Simulation summary

With a learned potential (on structures that it relaxed and DFT didn't), we obtain for cubic HfW$_{2}$O$_{8}$ (ion: O, by: vacancy, directions: 3) (remark: here with no correction for the supercell's size) a ML-potential V_O diffusion barrier E$_{mig}$ for transport in all three directions of 1.61 eV.
With a learned potential (on structures that it relaxed and DFT didn't), we obtain for BaZnO$_{2}$ (#152) (ion: O, by: vacancy, directions: 3) a ML-potential V_O diffusion barrier E$_{mig}$ for transport in all three directions of 0.88 eV.
Calculations on MgCd$_{2}$ZnO$_{4}$ (#74) (ion: O, by: vacancy, directions: 3) with a learned potential (on structures that it relaxed and DFT didn't) yield a ML-potential V_O diffusion barrier E$_{mig}$ for transport in all three directions of 1.67 eV.
With a learned potential (on structures that it relaxed and DFT didn't), we obtain for trirutile-type NiTa$_{2}$O$_{6}$ (ion: O, by: vacancy, directions: 3) a ML-potential V_O diffusion barrier E$_{mig}$ for transport in all three directions of 1.50 eV.